DFT results

At the r2SCAN level, Hf₄N [Cmce, No. 64] (P = 10 GPa) shows a maximum distance from N to its first-shell neighbors of 2.198 Å and a change in cell volume of -6.086 %.

According to HSE06+D3, C₇H₆FN₃O₄S₂ [P1, No. 1] has a maximum distance from N to its first-shell neighbors of 1.295 Å.

At the r2SCAN level, orthorhombic ZnGeN₂ shows a maximum distance from N to its first-shell neighbors of 2.047 Å.

At the r2SCAN+D3(BJ) level, C₈H₁₆N₂O₈S₂ [P1̄, No. 2] shows a maximum distance from N to its first-shell neighbors of 1.037 Å.

At the r2SCAN level, HfZr₂N [Cmc2₁, No. 36] (-4.5% isotropic strain within the (010) plane) shows a maximum distance from N to its first-shell neighbors of 2.357 Å and a strain component in the direction normal to (010) of 3.458 %.

At the r2SCAN+D3(BJ) level, C₁₂H₁₄Cl₄N₄O₂Pt [P1̄, No. 2] (P = 6 GPa) shows a maximum distance from N to its first-shell neighbors of 1.028 Å and a change in cell volume of -17.70 %.

At the r2SCAN level, Y6N5F [C2/m] (-1% biaxial strain in the (001) plane) shows a maximum distance from N to its first-shell neighbors of 2.462 Å and a strain component in the direction normal to (001) of 0.553 %.

According to r2SCAN, CrNi₅C₂N₂ [Cm, No. 8] (P = 1.5 GPa) has a maximum distance from N to its first-shell neighbors of 2.059 Å and a change in cell volume of -0.610 %.

According to HSE06, Al₅GaN₅As [P1, No. 1] (-1.2% isotropic strain within the (001) plane) has a maximum distance from N to its first-shell neighbors of 2.022 Å and a strain component in the direction normal to (001) of 0.962 %.

According to HSE06, Lu₂C₂N₄O [C2/c, No. 15] (-0.5% isotropic strain within the (001) plane) has a maximum distance from N to its first-shell neighbors of 1.227 Å and a strain component in the direction normal to (001) of 0.350 %.

According to r2SCAN, Ta₂W₃C₂N₃ [Amm2, No. 38] (-3% isotropic strain within the (010) plane) has a maximum distance from N to its first-shell neighbors of 2.193 Å and a strain component in the direction normal to (010) of 1.786 %.

According to r2SCAN+D3(BJ), thiourea (CH₄N₂S) phase VI has a maximum distance from N to its first-shell neighbors of 1.018 Å.

At the HSE06+D3 level, C₁₄H₁₄N₄O₆ [P1̄, No. 2] (P = 1 GPa) shows a maximum distance from N to its first-shell neighbors of 1.109 Å and a change in cell volume of -5.067 %.

At the r2SCAN level, Sc₃HfN₄ [Cmmm, No. 65] shows a maximum distance from N to its first-shell neighbors of 2.282 Å.